First-principles data

crystal, space group, system, measured, functional, result
pyrochlore lutetium titanate, -, +1% (001) biaxial strain, -, DD-RSH-CAM+SOC, calculated energy band gap 5.4 eV
SrSnS2, P21/m, -, -, r2SCAN meta-GGA, electron effective mass 0.29 mₑ
NiPdGe, "P4/nmm, #129", uniaxial [001] strain of +1%, "unstrained NiPdGe (PbFCl type, P4/nmm): a = 3.595, c = 6.272 Å (X-ray diffraction), density 9.74 g/cm³ (X-ray density, X-ray diffraction)", r2SCAN meta-GGA, a 3.597 Å; lattice parameter c 6.276 Å; ρ 9.723 g cm⁻³; mean nearest-neighbour distance 2.400 Å; shortest Ni–X distance (X in the first shell) 2.363 Å; maximum first-shell bond length around nickel 2.543 Å
GaCuRh2, "Fm-3m, #225", -, -, r2SCAN meta-GGA, formation energy -0.4 eV/atom